rMS-RPBEl run on BaAl2PtAu (No. 107) finished: V/N = 22.4 A^3/atom
PBEsol run on Pd2Al (No. 12) (remark: without LO-TO splitting) finished: highest-frequency Γ mode without LO–TO splitting = 392 cm-1
HSE06 run on ScRhAu2 (No. 123), uniaxial strain ε = -1.5% along [110] finished: density of states N(E) averaged over approximately E_F ± 0.2 eV = 0.111 states/eV per atom, energy relative to the unstrained structure = 1.389 meV per atom, uniaxial normal stress (compression negative) = -2.276 GPa
HSE06 run on Rh2O3(II)-type In2O3, ε_biax = +3% in the (010) plane finished: lowest zone-center optical phonon frequency (negative if imaginary) = 93.62 cm-1
HSE06 run on MgBi4O8 (No. 2), ε_biax = +1% in the (001) plane (remark: without LO-TO splitting) finished: highest-frequency Γ mode without LO–TO splitting = 584 cm-1
PET-MAD-S 1.6+D3(BJ) (machine-learned potential) run on PoTeSe4 (No. 10), under +5.4% shear between [100] and [010] (remark: without LO-TO splitting) finished: highest-frequency Γ mode without LO–TO splitting = 224 cm-1
rVV10 run on Ti2PtS2Se4 (No. 156) finished: density of states N(E) averaged over approximately E_F ± 0.2 eV = 0.293 states/eV per atom, Hill shear modulus = 24.95 GPa, Hill Young's modulus E_H = 62.50 GPa, elastic stiffness c11 = 124.5 GPa, elastic stiffness c12 = 35.54 GPa, elastic stiffness c13 = 20.24 GPa
rVV10 run on Hg3Sb2Cl2 (No. 2) finished: Hill shear modulus = 7.05 GPa, Hill Young's modulus E_H = 18.50 GPa, highest Gamma-point phonon wavenumber of the calculated cell = 245.0 cm-1, Voigt-Reuss-Hill Poisson ratio ν_VRH = 0.311